First-principles data

Task: estimate the rev-vdW-DF2//r²SCAN+rVV10 result for S-covered CoSi2(111), Si-Co-Si trilayer terminated (3.6 S per nm², starting from the bare surface) (1.10 nm^2 surface supercell) (remark: a rebuilt layer, which a real surface needn't reach).
Answer: WF 5.32 eV and shift in work function (ΔΦ) caused by the surface modification 0.02 eV

Task: estimate the DFT-r2SCAN result for a freestanding (100) thin film (t = 0.69 nm) of NbAs [I41md, #109] (thickness: 4 atomic layers, adsorbate: F (ordered, top side only), coverage: 2.4 atoms/nm²) (remark: this method missed its lab check on elements' work functions).
Answer: work function Φ averaged over both faces 4.57 eV